Computed values

We ran r²SCAN on near-interface V_Ge in a SiO2/Si0.75Ge0.25(001) stack (Si0.75Ge0.25 strained to the Si lattice) (interface 2, 6.1 Å on the Si0.75Ge0.25 side, 1 Ge + 3 Si coordination at the site, E_F = E_V of Si0.75Ge0.25, vs. Ge) (remark: one site in one model; a nearby site is lower; a lower state of another sort isn't counted; not checked against measurements) and found that its defect formation energy in charge state +1 is 3.80 eV and its defect formation energy in charge state 0 is 3.64 eV.
We ran RPBE//rev-vdW-DF2 on SiI2N(CH3)2* → N(CH3)2* + SiI2* on the Si-terminated ZrSi2(021) surface (c < a < b) (remark: not checked against measurements) and found that its reaction energy at infinite separation of the adsorbed species is -0.74 eV.
We ran HSE06 on N substituting for O near the a-Al2O3/a-InGa3Zn2O8 interface (1.2 Å from interface 1 in a-Al2O3, coordinated by 2 Al and 1 Ga) (remark: one site in one model; includes a wider rearrangement of the stack; not converged with the cell's size; an unsure charge correction; this method missed its lab check) and found that its Fermi level above the amorphous Al2O3 VBM at which charge states +4 and +1 have equal formation energy is 1.22 eV and its conduction band minimum of amorphous Al2O3 minus the (+4/+1) charge transition level is 4.22 eV.
When a Ca–Ti defect pair (Ca_Zr–Ti_Zr) in monoclinic ZrO2 (charge -1, spin 1/2, about C1 symmetry, nucleus: O with 3 Zr at 2.06 to 2.15 Å, 2.74 Å from the atom with the most spin) is calculated with HSE06 (remark: this charge is never the stable one), the smallest-magnitude principal value of the ¹⁷O hyperfine tensor is -0.47 MHz, the oxygen-17 hyperfine interaction tensor eigenvalue with the middle absolute value is -0.60 MHz, the oxygen-17 hyperfine interaction tensor eigenvalue farthest from zero is -11.1 MHz and the core contribution to the ¹⁷O Fermi contact term is 2.75 MHz.
We ran r²SCAN on Cl on C's site in 3C-SiC [F-43m] (net spin 1 μB at charge +2 and 0 μB at charge +1) (remark: such energies were too low in their lab check) and found that its classical (Franck-Condon) emission energy for radiative electron capture at charge +2 is 0.31 eV, its E_abs for electron photoemission to the conduction band from q = +1 (vertical) is 0.55 eV, its E_em for hole capture at q = +1 (vertical, if radiative) is 1.18 eV and its vertical excitation energy from the VBM to the defect level, initial charge state +2 is 1.42 eV.
We ran HSE06-D3(BJ)//r2SCAN+rVV10 with a CCSD(T) cluster correction on the reaction O-SnI3* + H2O → O-SnI2(OH)* + HI (co-reactant's ligand exchange; following O-H* + SnI4 → O-SnI3* + HI; the grafted Sn is bonded to one O of the surface) on (101)-oriented alpha-cristobalite SiO2 with a silanol number of 4.9 OH/nm2 (all single silanols) (slab area 1.63 nm² per cell) (remark: r2SCAN+rVV10 missed its lab check on barriers; the saddle may be that of another motion) and found that its E_a (from the adsorbed state) is 1.26 eV, its TS energy relative to isolated reactants is 0.56 eV, its reverse barrier, transition-state energy minus that of an intermediate is 0.28 eV and its overall ΔE‡ including the desorption step (greatest rise from any state to any that follows it) is 1.40 eV.
When 2H-WSe2 (space group P63/mmc) doped with 2.0×10²¹ cm⁻³ vanadium occupying 12.5% of the tungsten sites (layered crystal in bulk form, neutral dopant superlattice, r2SCAN+rVV10 cell parameters of the undoped host, SOC excluded) is calculated with r2SCAN on r2SCAN+rVV10 geometries (remark: not checked against measurements), the mean energy of the minority-spin V d level in the conduction band above the valence band edge is 1.94 eV, the E_min − E_VBM of the minority-spin V d level in the conduction band is 1.39 eV, the top of the minority-spin V d level in the conduction band above the valence band edge is 2.67 eV, the occupancy of the minority-spin V d resonance in the conduction band is 0.0 % and the V-projected weight of the minority-spin V d level within the conduction band is 40 %.
When interstitial H near the interface of Al2O3 on cation-terminated In0.5Ga0.5As(001) (4.3 Å into the In0.5Ga0.5As from interface 1, the upper cation-terminated (001) face of In0.5Ga0.5As against Al2O3, bonded to 1 As at charge +1, bonded to 1 Ga at charge -1) is calculated with HISS (remark: one site in one model; one charge is only metastable; its depth differs with its charge; the same calculation in HSE06 missed its lab check), the thermodynamic charge transition level ε(+1/0) referenced to the In0.5Ga0.5As valence band maximum is 1.26 eV and the thermodynamic charge transition level ε(+1/-1) referenced to the In0.5Ga0.5As valence band maximum is 0.92 eV.
When a Ti atom (bonded to 2 C at 2.19 to 2.21 Å, 3 Al at 2.64 to 2.93 Å and 1 Hf at 3.23 Å; bonded to the added C; in the electrode's outer plane) at C on O's site (1.5 Å outside the electrode's outer plane) in a stack of monoclinic HfO2(001) between Ti3AlC(001) electrodes is calculated with PBEsol ΔSCF on r2SCAN geometries (remark: atoms' shifts narrowly missed their lab check; one small model of the interface; atoms move off their sites; the stack's own moments are left out), the Fermi-level-referenced Ti 2p3/2 binding energy (calibrated with one measured line) is 454.78 eV, the shift in the titanium 2p binding energy from its average in the interior of the electrode in the structure without the defect is 0.19 eV, the initial-state contribution to the Ti 2p core-level shift relative to the mean line position inside the electrode without the defect is 0.23 eV and the final-state contribution to the Ti 2p core-level shift relative to the mean line inside the electrode without the defect is -0.04 eV.
When a Zn–Co defect pair (Zn_Si–Co_i) in diamond cubic Si [Fd-3m] (charge 0, spin 1/2, about Cs symmetry, nucleus: Si with 4 Si at 2.36 to 2.39 Å and 1 Co at 2.84 Å, 2.84 Å from the atom with the most spin) is calculated with PBEsol on HSE06 geometries (remark: the ground state is unsure; may be spin-contaminated; the isotropic part lacks core polarization), the Fermi-contact hyperfine coupling a for silicon-29 is -12.2 MHz and the anisotropic HF interaction constant b for ²⁹Si (defined by A∥ = a + 2b) is -1.32 MHz.
When cubic PtAl2 [Fm-3m] (C1 (fluorite) structure, balanced biaxial tensile strain in (111), out-of-plane lattice spacing relaxed) is calculated with r²SCAN (remark: past the first instability in r2SCAN), the ΔV/V_0 at 8% biaxial strain is 8.9 %, the ΔV/V_0 at 10% biaxial strain is 11.4 %, the ΔV/V_0 at 12% biaxial strain is 14.2 %, the ΔV/V_0 at 14% biaxial strain is 17.0 %, the ΔV/V_0 at 16% biaxial strain is 20.0 % and the ΔV/V_0 at 18% biaxial strain is 23.0 %.
We ran GGA-PBEsol on an ordered alloy with Pb substituting for 1 of 16 W atoms in W [Im-3m] (charge-neutral W15Pb cell with Pm-3m symmetry) and found that its average lattice parameter a referred to the host unit cell is 3.178 Å.